compound; case; theory; remark; initial-state O 1s binding-energy shift (relative to its element's mean in the defect-free film) [eV]; initial-state O 1s binding-energy shift (relative to the same atom without the defect) [eV]
amorphous InGaZnO4 of low density (5.53 g/cm³); "O atom (bonded to 1 In and 2 Zn; 3.51 Å from the defect) at interstitial H (charge -1; as a hydroxyl; nearest metals Zn at 2.3 Å, In at 2.5 Å, In at 2.6 Å, In at 3.0 Å and Ga at 3.5 Å)"; r²SCAN; "not checked against measurements; a learned potential made the glass; metals trap two of the electrons, and in HSE06 such forms are almost never as stable as charge +1; includes a lasting rearrangement of the glass; without the cell's charged background, about 0.2 eV higher per unit of positive charge; with the core hole its sign may differ"; -0.67; -0.31